MeCp adsorbed on Si-terminated ZrSi2(021) (axes c < a < b)
functional: optB88-vdW//rev-vdW-DF2
remark: the same calculation in rev-vdW-DF2 missed its lab check
formation energy relative to CH4(g) and H2(g): 5.34 eV

SiF adsorbed on Ir(111)
functional: RPBE//rev-vdW-DF2
remark: the same calculation in rev-vdW-DF2 missed its lab check
formation energy w.r.t. HF(g) + SiH4(g) + H2(g): -2.77 eV

O at an interstitial site in amorphous Ga-Zn oxide (Ga:Zn = 1:5 at. ratio), mean over 3 sites with 4 Zn around the defect's anion, Fermi level at the conduction band minimum, against ½O2
functional: HSE06
remark: a learned potential made the glass; not checked against measurements, and a related check on crystals missed
ΔEf (charge -2): -1.59 eV

O at an interstitial site in amorphous In-Ga oxide (In:Ga = 1:1 at. ratio), at a site where it rests at charge 0 as a peroxide ion, with O bonded to Ga at 1.93 Å, and O bonded to Ga at 1.87 Å, Ga at 1.91 Å, Fermi level at the conduction band minimum, against ½O2
functional: HSE06
remark: a learned potential made the glass; not checked against measurements, and a related check on crystals missed; a single hole may be bound too weakly; one site in one model
ΔEf (charge -1): 0.57 eV

cyclo[C(CH3)N(CH3)SiHN(CH3)] surface species on cobalt (0001)
functional: rev-vdW-DF2
remark: this method missed its lab check
formation energy relative to CH4(g), NH3(g), SiH4(g) and H2(g): 2.21 eV

interstitial Cl in amorphous In-Ga-Zn oxide (In:Ga:Zn = 5:1:6), at a site where it rests at charge -1 as a chloride ion, with Cl bonded to Zn at 2.44 Å, Zn at 2.49 Å, In at 2.63 Å, In at 2.68 Å, Fermi level at the conduction band minimum, against ½Cl2
functional: r2SCAN
remark: a learned potential made the glass; not checked against measurements; one site in one model
ΔEf (charge -1): 0.24 eV

Mo(CH2CHCH2) adsorbed on Mo(110)
functional: rev-vdW-DF2
remark: this method missed its lab check
formation energy E_f with respect to solid molybdenum and gaseous CH4 and H2: 2.35 eV

Ti(CH2)(CH3)Cp2 adsorbed on Si-terminated C49-TiSi2(021) (axes a < c < b)
functional: r2SCAN+rVV10//rev-vdW-DF2
remark: the same calculation in rev-vdW-DF2 missed its lab check
formation energy E_f with respect to solid titanium and gaseous CH4 and H2: 11.35 eV

TaCl2 adsorbate on TaSi2(10-12), Si-terminated
functional: optB88-vdW//rev-vdW-DF2
remark: the same calculation in rev-vdW-DF2 missed its lab check
formation energy E_f with respect to solid tantalum and gaseous HCl and H2: -2.99 eV

O-vacancy defect near the interface between GeO2 and Ge(001), 4.9 Å inside amorphous GeO2 from interface 2, site with 2 bonds to Ge, EF set at EV of Ge, exchange with O2 molecules
functional: HISS
remark: one site in one model; not checked against measurements
ΔEf, charge state 0: 3.66 eV
ΔEf, charge state -1: 5.12 eV
ΔEf, charge state -2: 5.50 eV

O interstitial in amorphous In-Ga-Zn-O (In:Ga:Zn = 3:1:1), at a site where it rests at charge 0 as a peroxide ion, with O bonded to In at 2.23 Å, In at 2.26 Å, and O bonded to In at 2.08 Å, Ga at 2.14 Å, Fermi level at the conduction band minimum, against ½O2
functional: DD-PBE0
remark: a learned potential made the glass; not checked against measurements, and a related check on crystals missed; a single hole may be bound too weakly; one site in one model
ΔEf (charge -1): 0.49 eV

CH2C(CH2)NCHC adsorbate on NiSi2(111), Si-terminated
functional: RPBE//rev-vdW-DF2
remark: the same calculation in rev-vdW-DF2 missed its lab check
formation energy w.r.t. CH4(g) + NH3(g) + H2(g): 7.97 eV

O interstitial in amorphous InGaZnO4, at a site where it rests at charge 0 as a peroxide ion, with O bonded to In at 2.12 Å, In at 2.16 Å, and O bonded to In at 2.11 Å, Fermi level at the conduction band minimum, against ½O2
functional: r2SCAN
remark: a learned potential made the glass; not checked against measurements, and a related check on crystals missed; a single hole may be bound too weakly; one site in one model
ΔEf (charge -1): -0.26 eV

cyclo[C(CCH2)CCCHCH] adsorbed on Ni/Si-terminated NiSi(111)
functional: r2SCAN+rVV10//rev-vdW-DF2
remark: the same calculation in rev-vdW-DF2 missed its lab check
formation energy relative to CH4(g) and H2(g): 8.70 eV

fluorine substituting for oxygen in amorphous gallium zinc oxide with Ga:Zn = 5:1, O site originally coordinated by three Ga at 1.83, 1.86 and 1.93 Å, Fermi level at the CBM, relative to ½F2 and ½O2
functional: DD-PBE0
remark: a learned potential made the glass; not checked against measurements; one site in one model
ΔEf (charge +1): 1.19 eV

intact N2 molecule in the interstitial space of amorphous In–Ga–Zn oxide (In/Ga/Zn = 1/1/4), void-adjacent site where it sits as molecular N2 in charge state 0, neither N bonded to a metal, EF at the CBM, relative to N2 gas
functional: r2SCAN
remark: a learned potential made the glass; not checked against measurements; without dispersion; one site in one model
ΔEf (charge 0): 0.82 eV

AlH2Cp adsorbed on Al/Sc-terminated Al3Sc(111)
functional: RPBE//rev-vdW-DF2
remark: the same calculation in rev-vdW-DF2 missed its lab check; some starts fell apart, so it may be short-lived
formation energy (against AlH2Cp(g)): -0.73 eV
formation energy E_f with respect to solid aluminum and gaseous CH4 and H2: 6.43 eV

CH2NHC adsorbate on Ru(10-11)
functional: optB88-vdW//rev-vdW-DF2
remark: the same calculation in rev-vdW-DF2 missed its lab check
formation energy w.r.t. CH4(g) + NH3(g) + H2(g): 1.71 eV

nitrogen substituting for oxygen in amorphous indium gallium oxide with In:Ga = 1:2, O site originally coordinated by Ga (1.78 Å) and two In (2.05, 2.12 Å), EF at the CBM, referenced to ½N2 and ½O2
functional: HISS
remark: a learned potential made the glass; not checked against measurements, and a related check on crystals missed; one site in one model; includes a lasting rearrangement of the glass
ΔEf (charge +1): 7.70 eV

interstitial H near the interface of SiO2 on Si0.75Ge0.25(001) strained to Si, 0.9 Å into the Si0.75Ge0.25 from interface 2, bonded to 2 Si at charge +1, bonded to 1 Si at charge -1, Fermi level at the VBM of Si0.75Ge0.25, against H2 molecules
functional: r2SCAN
remark: one site in one model; not checked against measurements
ΔEf, charge state +1: 0.90 eV
ΔEf, charge state 0: 1.38 eV
ΔEf, charge state -1: 1.62 eV

F on O's site in amorphous In-Ga oxide (In:Ga = 1:5), at an O site originally bonded to Ga at 1.89 Å, Ga at 1.93 Å, Ga at 2.06 Å, Ga at 2.28 Å, Fermi level at the conduction band minimum, against ½F2 and ½O2
functional: HSE06
remark: a learned potential made the glass; not checked against measurements; one site in one model; includes a lasting rearrangement of the glass
ΔEf (charge +1): -0.96 eV
ΔEf (charge -1): 0.69 eV

N on O's site in amorphous In-Ga-Zn oxide (In:Ga:Zn = 1:4:1), at an O site originally bonded to Ga at 1.82 Å, Ga at 1.83 Å, Zn at 2.02 Å, Fermi level at the conduction band minimum, against ½N2 and ½O2
functional: r2SCAN
remark: a learned potential made the glass; not checked against measurements, and a related check on crystals missed; one site in one model; in a larger cell the conduction band may take its electrons
ΔEf (charge -1): 4.00 eV

Rh(cyclo[CH2CH2CHCHCH2CHCHCH])Cp adsorbed on Rh(211)
functional: RPBE//rev-vdW-DF2
remark: the same calculation in rev-vdW-DF2 missed its lab check; some starts fell apart, so it may be short-lived
formation energy E_f with respect to solid rhodium and gaseous CH4 and H2: 15.03 eV

fluorine incorporated in place of oxygen in an amorphous oxide of In, Ga and Zn in the atomic ratio 2:1:2, at an O site with original Zn–O bonds of 2.03 and 2.08 Å and In–O bonds of 2.11 and 2.25 Å, EF at the CBM, referenced to ½F2 and ½O2
functional: HISS
remark: a learned potential made the glass; not checked against measurements; one site in one model; includes a lasting rearrangement of the glass
ΔEf (charge +1): -1.07 eV

CNC(CH3)NC adsorbate on Ni(111)
functional: rev-vdW-DF2
remark: this method missed its lab check
formation energy w.r.t. CH4(g) + NH3(g) + H2(g): 4.92 eV

intact O2 molecule in the interstitial space of amorphous In–Ga–Zn oxide (In/Ga/Zn = 2/1/1), relative to O2 in the gas phase, Fermi level at the CBM, averaged over positions next to voids
functional: HSE06
remark: a learned potential made the glass; not checked against measurements, and a related check on crystals missed; without dispersion
ΔEf (charge 0): 1.13 eV
ΔEf (charge -1): 0.54 eV
ΔEf (charge -2): 0.09 eV

nitrogen incorporated in place of oxygen in an amorphous oxide of In, Ga and Zn in the atomic ratio 2:1:3, at an O site with original bond lengths of 1.88 and 1.92 Å (Zn–O) and 2.04 Å (In–O), EF at the CBM, relative to ½N2 and ½O2
functional: r2SCAN
remark: a learned potential made the glass; not checked against measurements, and a related check on crystals missed; a single hole may be bound too weakly; one site in one model
ΔEf (charge 0): 4.36 eV

single N atom bound to the Co/Si-terminated CoSi(100) slab already carrying 15.4 extra Si adatoms per nm², simulation cell of 1.17 nm² in the surface plane
functional: r2SCAN+rVV10//rev-vdW-DF2
remark: the same calculation in rev-vdW-DF2 missed its lab check on clean surfaces; the surface itself rearranges; the slab's lower magnetic state isn't used
formation energy relative to NH3(g) and H2(g): -0.63 eV

N(CH3)2 adsorbate on W(110)
functional: rev-vdW-DF2
remark: this method missed its lab check
formation energy w.r.t. CH4(g) + NH3(g) + H2(g): 0.48 eV

intact O2 molecule in the interstitial space of amorphous In–Ga–Zn oxide (In/Ga/Zn = 1/3/2), at a void-edge site hosting molecular O2 (S = 1) at q = 0, neither O coordinated to a metal, EF = EC, O2 gas reference
functional: HSE06 (relaxed in HSE06)
remark: a learned potential made the glass; not checked against measurements, and a related check on crystals missed; without dispersion; one site in one model
ΔEf (charge 0): 0.79 eV
ΔEf (charge -1): 0.31 eV
ΔEf (charge -2): -0.19 eV

Ti(CH3)Cl on Al-terminated γ-TiAl(110)
functional: rev-vdW-DF2
remark: this method missed its lab check
ΔEf [Ti(s), CH4(g), HCl(g), H2(g) reference]: -1.79 eV

interstitial F in amorphous In-Ga-Zn oxide (In:Ga:Zn = 2:2:1), at a site where it rests at charge -1 as a fluoride ion, with F bonded to In at 2.13 Å, In at 2.14 Å, Fermi level at the conduction band minimum, against ½F2
functional: HSE06
remark: a learned potential made the glass; not checked against measurements; one site in one model
ΔEf (charge -1): -3.19 eV